Calculated properties

GaBAs2 (R3m) / PBE / calculated electronic gap between occupied and empty levels: 0.147 eV
Sc3In2GaN6 (C2/m) / r2SCAN / formation enthalpy: -1.05 eV/atom